{"compound": "ordered SnS1.25Se0.5Te0.25", "space_group": "Cm", "system": "(001) biaxial strain, ε = +2.25%", "method": "GGA-PBEsol", "remark": "doubtful: the gap is so narrow that the bands may be crossed or inverted", "calculated band gap [eV]": 0.06}
{"compound": "LaB2", "space_group": "P6/mmm", "system": "(11-20) biaxial strain, ε = -1.5%", "method": "GGA-PBEsol", "calculated band gap [eV]": 0.00}
{"compound": "Co2Ni3Si10", "space_group": "I4/mmm", "method": "r2SCAN meta-GGA", "calculated band gap [eV]": 0.00}
{"compound": "ordered Sn0.25Ge0.75Se", "space_group": "Pm", "system": "sheared by +2.25% between the [010] and [001] axes", "method": "HSE06@PBE", "calculated band gap [eV]": 1.07}
{"compound": "WSSe", "system": "two-dimensional (2D) nanosheet, ε_biax = -0.8% in plane", "method": "r2SCAN meta-GGA", "calculated band gap [eV]": 1.91}
{"compound": "ordered MgS0.5Te0.5", "space_group": "P3m1", "system": "(11-20) biaxial strain, ε = -1%", "method": "SCAN", "calculated band gap [eV]": 2.06}
{"compound": "TiO2", "space_group": "P6222", "method": "GGA-PBEsol", "calculated band gap [eV]": 3.35, "experiment": "TiO2 (phase not stated): band gap = 3.1 eV (approximate)"}
{"compound": "LuYAl2O6", "space_group": "Fm-3m", "method": "PW91", "calculated band gap [eV]": 3.02}